Calculated properties

Cu2BeSnS4 (copper beryllium tin sulfide) (#121), Sb on the Sn site; r2SCAN with HSE06 band edges; (+/0) defect level above the top of the valence band 0.44 eV; (+/0) defect level below the bottom of the conduction band 0.71 eV; (0/-) defect level above the top of the valence band 0.87 eV; (0/-) defect level below the bottom of the conduction band 0.29 eV
(100)-oriented C15 TaCo2 surface, terminated by a half-occupied layer of Ta over 2 Co; r²SCAN; vacuum work function 4.21 eV
Li2PdO2 (lithium palladium oxide) (#71), O vacancy defect; r2SCAN with HSE06 band edges (remark: further charges may be stable); emission FWHM at 300 K for hole capture in charge state -1 0.52 eV
lanthanum aluminate (#63), Si on the Al site, Wyckoff site 8g, x = 0.13, y = 0.79, z = 0.25; r2SCAN with HSE06 band edges (remark: further charges may be stable); (+/-) defect level above the top of the valence band 5.49 eV; (+/-) defect level below the bottom of the conduction band 0.59 eV